Simulation summary

Task: estimate the RPBE result for a single Rh atom adsorbed at an A-type, square-microfaceted step of Ir(111) (remark: the same calculation in r2SCAN+rVV10 missed its lab check on barriers).
Answer: hopping activation energy on the upper side of the step, on the terrace 0.208 eV, migration barrier along the step bottom, by hopping 0.899 eV, energy barrier for an adatom at the upper step edge to hop down to the lower terrace 0.512 eV, Ehrlich–Schwoebel barrier for hopping (step-descent saddle energy minus terrace saddle energy) 0.002 eV, step-edge exchange barrier for downward transport, referenced to the adatom at the upper edge 0.790 eV and Ehrlich-Schwoebel (ES) barrier, exchange mechanism, as descent saddle minus terrace saddle 0.280 eV

Task: estimate the RPBE result for one adsorbed Rh atom at an A-type step (square microfacet) of Rh(111) with an alternating Rh–Ru step edge (remark: the same calculation in r2SCAN+rVV10 missed its lab check on barriers; the slab's magnetism may be an artefact; the added element's arrangement is assumed).
Answer: hopping activation energy on the upper side of the step, on the terrace 0.240 eV, migration barrier along the step bottom, by hopping 0.828 eV, energy barrier for an adatom at the upper step edge to hop down to the lower terrace 0.464 eV, Ehrlich–Schwoebel barrier for hopping (step-descent saddle energy minus terrace saddle energy) 0.007 eV, step-edge exchange barrier for downward transport, referenced to the adatom at the upper edge 0.409 eV and Ehrlich-Schwoebel (ES) barrier, exchange mechanism, as descent saddle minus terrace saddle -0.048 eV

Task: estimate the r2SCAN+rVV10 result for one adsorbed Al atom at an A-type step (square microfacet) of Al(111) with an alternating Al–Ge step edge (remark: this method missed its lab check on barriers; the adatom is metastable, as it's lower once it enters or rearranges the surface; the added element's arrangement is assumed).
Answer: hopping activation energy on the upper side of the step, on the terrace 0.044 eV, migration barrier along the step bottom, by hopping 0.455 eV, energy barrier for an adatom at the upper step edge to hop down to the lower terrace 0.379 eV, Ehrlich–Schwoebel barrier for hopping (step-descent saddle energy minus terrace saddle energy) 0.335 eV, step-edge exchange barrier for downward transport, referenced to the adatom at the upper edge 0.166 eV and Ehrlich-Schwoebel (ES) barrier, exchange mechanism, as descent saddle minus terrace saddle 0.122 eV

Task: estimate the RPBE result for an isolated Mo atom adsorbed at the B-type ledge of Ru(0001) (triangular microfacet geometry) (remark: the same calculation in r2SCAN+rVV10 missed its lab check on barriers).
Answer: hopping activation energy on the upper side of the step, on the terrace 0.542 eV, migration barrier along the step bottom, by hopping 0.689 eV, energy barrier for an adatom at the upper step edge to hop down to the lower terrace 0.837 eV, Ehrlich–Schwoebel barrier for hopping (step-descent saddle energy minus terrace saddle energy) 0.509 eV, step-edge exchange barrier for downward transport, referenced to the adatom at the upper edge 0.475 eV and Ehrlich-Schwoebel (ES) barrier, exchange mechanism, as descent saddle minus terrace saddle 0.146 eV

Q: What does PBEsol give for a stepped W(110) surface with a single Pd adatom at a close-packed step (remark: the same calculation in r2SCAN+rVV10 missed its lab check on barriers)?
A: The hopping activation energy on the upper side of the step, on the terrace is 0.514 eV, the migration barrier along the step bottom, by hopping is 0.351 eV, the energy barrier for an adatom at the upper step edge to hop down to the lower terrace is 0.781 eV and the Ehrlich–Schwoebel barrier for hopping (step-descent saddle energy minus terrace saddle energy) is 0.409 eV.

Q: What does PBEsol give for an isolated W atom adsorbed at the B-type ledge of Pt(111) (triangular microfacet geometry) (remark: the same calculation in r2SCAN+rVV10 missed its lab check on barriers; the adatom is metastable, as it's lower once it enters or rearranges the surface)?
A: The hopping activation energy on the upper side of the step, on the terrace is 0.314 eV, the migration barrier along the step bottom, by hopping is 0.676 eV, the energy barrier for an adatom at the upper step edge to hop down to the lower terrace is 1.352 eV, the Ehrlich–Schwoebel barrier for hopping (step-descent saddle energy minus terrace saddle energy) is 1.038 eV, the step-edge exchange barrier for downward transport, referenced to the adatom at the upper edge is 0.241 eV and the Ehrlich-Schwoebel (ES) barrier, exchange mechanism, as descent saddle minus terrace saddle is -0.073 eV.

Q: What does r2SCAN+rVV10 give for a single Cu adatom at a close-packed step on Cu(100) with In in every other edge site (remark: this method missed its lab check on barriers; the adatom is metastable, as it's lower once it enters or rearranges the surface; it may sink or react before it hops; the added element's arrangement is assumed)?
A: The hopping activation energy on the upper side of the step, on the terrace is 0.618 eV, the migration barrier along the step bottom, by hopping is 0.464 eV, the Ehrlich–Schwoebel barrier for hopping (step-descent saddle energy minus terrace saddle energy) is 0.196 eV, the step-edge exchange barrier for downward transport, referenced to the adatom at the upper edge is 0.189 eV and the Ehrlich-Schwoebel (ES) barrier, exchange mechanism, as descent saddle minus terrace saddle is -0.336 eV.

Q: What does PBEsol give for a single Mo adatom at a close-packed step on Mo(110) with In in every other edge site (remark: the same calculation in r2SCAN+rVV10 missed its lab check on barriers; the adatom is metastable, as it's lower once it enters or rearranges the surface; the added element's arrangement is assumed)?
A: The hopping activation energy on the upper side of the step, on the terrace is 0.607 eV, the migration barrier along the step bottom, by hopping is 0.876 eV, the energy barrier for an adatom at the upper step edge to hop down to the lower terrace is 2.355 eV, the Ehrlich–Schwoebel barrier for hopping (step-descent saddle energy minus terrace saddle energy) is 2.173 eV, the step-edge exchange barrier for downward transport, referenced to the adatom at the upper edge is 0.630 eV and the Ehrlich-Schwoebel (ES) barrier, exchange mechanism, as descent saddle minus terrace saddle is 0.448 eV.

Q: What does r2SCAN+rVV10 give for an isolated Ir atom adsorbed at the B-type ledge of Co(0001) (triangular microfacet geometry) (remark: this method missed its lab check on barriers; the adatom is metastable, as it's lower once it enters or rearranges the surface; it may sink or react before it hops)?
A: The hopping activation energy on the upper side of the step, on the terrace is 0.013 eV and the migration barrier along the step bottom, by hopping is 0.466 eV.

Q: What does r2SCAN+rVV10 give for a single Au atom adsorbed at an A-type, square-microfaceted step of Ni(111) (remark: this method missed its lab check on barriers)?
A: The hopping activation energy on the upper side of the step, on the terrace is 0.096 eV, the migration barrier along the step bottom, by hopping is 0.338 eV, the energy barrier for an adatom at the upper step edge to hop down to the lower terrace is 0.443 eV, the Ehrlich–Schwoebel barrier for hopping (step-descent saddle energy minus terrace saddle energy) is 0.339 eV, the step-edge exchange barrier for downward transport, referenced to the adatom at the upper edge is 0.550 eV and the Ehrlich-Schwoebel (ES) barrier, exchange mechanism, as descent saddle minus terrace saddle is 0.447 eV.